| crystal | symmetry | system | method | avg. 1NN radial relaxation around the defect (+ outward, − inward) [Å] | maximum host-atom displacement [Å] |
|---|---|---|---|---|---|
| HfPbTl2Se4 | C2/c | V_Hf (q = 0) center, supercell of 32 atoms | r2SCAN meta-GGA | 0.521 | 0.988 |
| Pt2RuNb | P4/mmm | Nb_Ru (q = 0) center, supercell of 32 atoms | r2SCAN meta-GGA | 0.025 | 0.085 |
| In4N3As | P3m1 | V_N (q = 0) center (site 2 of 3), supercell of 32 atoms | r2SCAN meta-GGA | -0.090 | 0.277 |
| GaF3 | R-3c | V_F (q = 0) center, supercell of 32 atoms | r2SCAN meta-GGA | -0.038 | 0.054 |
| CuCo8Hf3 | R3m | V_Co (q = 0) center (site 2 of 4), supercell of 36 atoms | DFT (PBEsol) | -0.054 | 0.061 |
| AlZn3Cu4Ca2 | P-4m2 | Al_Cu (q = 0) center (site 3 of 3), supercell of 30 atoms | r2SCAN meta-GGA | 0.083 | 0.134 |
| GaNi14Ir | Amm2 | Ir_Ni (q = 0) center (site 6 of 7), supercell of 48 atoms | DFT (PBEsol) | 0.033 | 0.058 |
| La2LiSbO6 | P21/c | V_La (q = 0) center, supercell of 40 atoms | r2SCAN meta-GGA | 0.183 | 0.510 |